DFT results

Within hybrid DFT (HSE06), the vacancy-zinc pair (V_Al–Zn_Al) in α-Al2O3 (charge -1, spin 3/2, about C1 symmetry, nucleus: O with 2 Al at 1.85 to 1.91 Å and 1 Zn at 2.14 Å, 3.12 Å from the atom with the most spin) (remark: the ground state is unsure) is found to have a ¹⁷O A_iso of -15.9 MHz, a ¹⁷O anisotropic HFCC A_aniso (A∥ = A_iso + 2A_aniso) of -38.6 MHz, an oxygen-17 quadrupole coupling constant (QCC) of -13.9 MHz, an EFG asymmetry parameter η of 0.38, a spin density integrated over the atom's Voronoi cell of 0.761 electrons and a PAW-sphere s spin population of the atom of 0.012 electrons.

Within DFT (r2SCAN), the zinc-tin pair (Zn_Ga–Sn_In) in CuAu-type InGaAs2 (alternating In and Ga (001) planes (real alloy largely random), charge state 0) (remark: such values missed their lab check, which had only other elements; one k-point can split like atoms by about 0.3 eV) is found to have a mean initial-state In 3d binding energy shift of 2 atoms at 3.6 Å from the defect centre, relative to the pristine crystal of -0.01 eV, a mean initial-state Ga 2p binding energy shift of 2 atoms at 3.6 Å from the defect centre, relative to the pristine crystal of -0.01 eV, a mean initial-state Ga 2p binding energy shift of 2 atoms at 5.5 Å from the defect centre, relative to the pristine crystal of -0.14 eV, an In 3d binding energy shift relative to defect-free bulk in the initial-state approximation (single atom 5.5 Å from the defect centre) of -0.11 eV and an In 3d binding energy shift relative to defect-free bulk in the initial-state approximation (single atom 6.2 Å from the defect centre) of -0.10 eV.

An O atom (in a molecule with no bond to the surface; bonded to C; accepting 2 H bonds from O) of intact adsorbed acetic acid on silanol-terminated α-quartz SiO2(0001) slab (geminal SiOH: 9.7 nm⁻²) (adsorbate coverage of 0.70 per nm²) was studied in r2SCAN+rVV10, where its bond length d(O-C) equals 1.23 Å, its minimum H···A hydrogen-bond distance with this atom as acceptor A and O as donor equals 1.70 Å and its z − z(top heavy atom of the adsorbate-free surface) equals 1.4 Å.

An interstitial carbon atom in PtAl2 (space group Fm-3m) (most stable site, C takes a site of Pt and pushes that atom out, C next to 5 Al, host Pt displaced off the lattice sites, C taken from diamond) was studied in DFT (r2SCAN) (remark: not checked against measurements; the lowest interstitial has a host atom off its site, which may take a high barrier to reach; in the undisturbed crystal it would dissolve less, bind to vacancies more strongly and perhaps move faster), where its solution energy E_sol excluding zero-point energy equals 2.24 eV.

Within HSE06 ΔSCF on r2SCAN geometries, the hydrogen-calcium pair (H_i–Ca_Zr) in m-ZrO2 (charge -1, atom: Ca with 1 H at 2.19 Å and 7 O at 2.25 to 2.38 Å, part of the defect) (remark: such values missed their lab check, which had only other elements) is found to have a Ca 2p core-level binding energy shift relative to substitutional Ca on the Zr site in charge state -2 of 0.36 eV.

interstitial H defect near the a-SiO2/β-Ga2O3 interface with (-201) orientation (1.5 Å into the amorphous SiO2 from interface 2, bonded to 1 O at charge +1, bonded to 1 Ga at charge -1, Fermi level at the VBM of β-Ga2O3, against H2 molecules) was studied in HISS (remark: one site in one model; the H stays a proton, with its electrons on the stack's own atoms; not checked against measurements), where its E_form(q = 0) equals 1.13 eV.

Within HSE06-D3(BJ)//r2SCAN+rVV10, the etch step (*Si)2GeCl2 → the surface without it + GeCl2(g) (GeCl2 leaving; once the site has reacted with 1 HCl) on (100) surface of Si0.5Ge0.5 in the 2×1 reconstruction with one Cl at each end of every dimer (at the Ge that starts bonded to Cl at 2.17, Cl at 2.19, Si at 2.41 and Si at 2.43 Å, whose 2.43 Å bond breaks, whose 2.41 Å bond breaks, 1.22 nm² cell) (remark: r2SCAN+rVV10 missed its lab check on barriers; includes the strain of a crowded layer; one random arrangement of the alloy) is found to have an activation energy barrier of 1.77 eV, an activation energy E_a of the reverse reaction from an intermediate of 1.11 eV and an overall energy barrier (largest increase from any state to a subsequent one, including desorption) of 2.41 eV.

the Si(OH)3-NHSiH3 + H3PO4 reaction in water (Si–N bond breaking, silicon nitride cluster model) (no additional explicit H2O molecules, 1 mol/L etchant, associative route) was studied in r2SCAN-D4/SMD//B3LYP-D4 (remark: this method missed its lab check; the change with temperature is unreliable; ωB97M-V's Si-N barriers are far below those from measured etch rates), where its log10(k_Eyring/s⁻¹) per bond at 80 °C with 1 mol/L etchant equals 7.8 and its log10(k_Eyring/s⁻¹) per bond at 160 °C with 1 mol/L etchant equals 7.0.

Within DD-PBE0 on HSE06 geometries, the nitrogen-scandium pair (N_i–Sc_Al) in AlN (charge 0, spin 1/2, about Cs symmetry, nucleus: Al with 4 N at 1.81 to 1.87 Å, 1.81 Å from the atom with the most spin, mean of 2 alike) (remark: the isotropic part lacks core polarization) is found to have an isotropic component of the aluminum-27 hyperfine interaction of 41.2 MHz and an axial part b of the aluminum-27 hyperfine interaction (A∥ = A_iso + 2b) of 6.21 MHz.

diffusion of the interstitial N along the coincidence interface of C54 TiSi2(001) with bcc Ta(110) (matched at 6:15 surface cells, rotated by 10.7°, Ta strained by 1.6% and 0.2%, with a the shortest axis and c the longest) was studied in DFT (r2SCAN) (remark: this method missed its lab check; an idealized interface; the defect probably lies lower away from the interface), where its energy change on moving the defect from bulk TiSi2 to the boundary (negative if energetically favourable) equals -3.32 eV.

Within r2SCAN+rVV10, an N atom (in a molecule with no bond to the surface; bonded to 2 C and Ta; one of 3 alike) of intact adsorbed Ta(NtBu)(NEt2)3 on β-Si3N4(0001) with 6.0 NH2 and 6.0 NH per nm² (coverage 0.67 per nm²) is found to have a bond length d(N-C) of 1.46 Å, a bond length d(N-Ta) of 2.00 Å and a z − z(top heavy atom of the adsorbate-free surface) of 3.3 Å.

A C atom (in CO; bonded to O, and to 3 Cu of the surface) of the adsorbed product of the step Ni(CO)4 → Ni(CO)3* + CO* on clean (111) surface of copper (adsorbate coverage of 1.14 per nm²) was studied in PBEsol ΔSCF on r2SCAN+rVV10 geometries (remark: its lab check passed, but had no case like this; the product may have lower forms), where its C 1s core-level binding energy (CLBE, Fermi-level reference, aligned to one measured peak) equals 285.75 eV.

Within harmonic transition-state theory on optB88-vdW//rev-vdW-DF2, Al(CH3)2Cl* → Al(CH3)2* + Cl* over the clean Al-terminated D023-ZrAl3(110) surface (remark: the same calculation in rev-vdW-DF2 missed its lab check on barriers) is found to have a log10 of the forward rate coefficient in s⁻¹ at 200 °C of 11.5, a log10 of the forward rate coefficient in s⁻¹ at 300 °C of 11.7, a log10 of the forward rate coefficient in s⁻¹ at 400 °C of 11.9, a log10(k_rev/s⁻¹) at 300 °C, per site at unit coverages of 11.7 and a log10 of the reaction probability per incident gas molecule at 300 °C of 0.0.

Within DFT (PBEsol), the vacancy-lithium pair (V_Ca–Li_Ca) in fluorite CaF2 (lowest-energy state along the hop path) (remark: the pair may not be bound; not checked against measurements) is found to have an Ω_rel for q = -3 with E_F at the valence-band maximum of 23.0 Å³ and a defect relaxation volume in charge state -3 at E_F = E_CBM of -9.4 Å³.

An O atom (bonded to 1 In and 2 Ga; 3.38 Å from the defect) at interstitial H (charge -1; as H on metal; nearest metals In at 1.7 Å, Zn at 2.7 Å, Zn at 2.9 Å, Ga at 3.3 Å and Ga at 3.8 Å) in In-Ga-Zn oxide (amorphous, 2:3:1 metal atomic ratio) was studied in DFT (r2SCAN) (remark: not checked against measurements; a learned potential made the glass; usually not the lowest form at this charge; includes a lasting rearrangement of the glass; without the cell's charged background, about 0.2 eV higher per unit of positive charge; with the core hole its sign may differ), where its O 1s binding energy shift in the initial-state approximation, relative to the O mean in the pristine film equals 0.45 eV and its initial-state O 1s core-level shift (CLS) from the same atom's binding energy in the pristine structure equals -0.01 eV.

Within PBEsol on r2SCAN geometries, Hf on Ti's site in Ti3SiC2 (space group P63/mmc) (the lowest of the inequivalent sites) (remark: not checked against measurements) is found to have a heat of solution of hafnium (references: bulk Hf and bulk Ti) of 0.27 eV.